vdW-DF3-opt2 run on CsYCdCl₆ [#149] (remark: without LO-TO splitting) finished: highest zone-center phonon = 259 cm-1
r2SCAN run on CdMg₂S₂Se [#160], at 8 GPa (remark: without LO-TO splitting) finished: highest zone-center phonon = 397 cm-1
PET-OMat-S (machine-learned potential) run on Mn₂GaSi [#123], on the lattice of Mn2AlSi (remark: without LO-TO splitting) finished: highest zone-center phonon = 327 cm-1
r2SCAN run on Ta₃Au [#123] (remark: without LO-TO splitting) finished: highest zone-center phonon = 179 cm-1
PET-OMat-S (machine-learned potential) run on Nb₃Ru₂Mo [#38] (remark: without LO-TO splitting) finished: highest zone-center phonon = 244 cm-1
PBEsol+SOC run on RbY₂TlS₄ [#187] (remark: without LO-TO splitting) finished: highest zone-center phonon = 305 cm-1
r2SCAN run on MnZn₂CoSe₄ [#111], +1.5% uniaxial strain along [001] (remark: without LO-TO splitting) finished: highest zone-center phonon = 254 cm-1
HSE06 run on Ba2PtAu [Amm2], at 3 GPa (remark: without LO-TO splitting) finished: highest zone-center phonon = 115 cm-1
PBEsol run on NaAlSe₂ [#122] (remark: without LO-TO splitting) finished: highest zone-center phonon = 377 cm-1
PBEsol run on K₂AgPO₄ [#121] (remark: without LO-TO splitting) finished: highest zone-center phonon = 953 cm-1
MACE-MPA-0 (machine-learned potential) run on TaAuCu [#187] (remark: without LO-TO splitting) finished: highest zone-center phonon = 229 cm-1
r2SCAN run on CuHg2AlS4 [I-4] (remark: without LO-TO splitting) finished: highest zone-center phonon = 431 cm-1
r2SCAN run on CuSn [#11] (remark: without LO-TO splitting) finished: highest zone-center phonon = 198 cm-1
PET-OMat-S (machine-learned potential) run on MgTiPt2 [P4/mmm] (remark: without LO-TO splitting) finished: highest zone-center phonon = 283 cm-1
PET-MAD-S 1.6 (machine-learned potential) run on CsCuF₅ [#12], on the lattice of CsAgF5 (remark: without LO-TO splitting) finished: highest zone-center phonon = 671 cm-1
r2SCAN run on Mg3HgS4 [Cmmm], +1.8% shear strain between [100] and [010] (remark: without LO-TO splitting) finished: highest zone-center phonon = 320 cm-1